Calculated properties

Crystal  Space group  System  Method  Surface energy [J/m2]
cubic NdNi4Cd  #216  (100) face, terminated by a half-occupied layer of Nd over 2 Ni  r2SCAN meta-GGA  1.65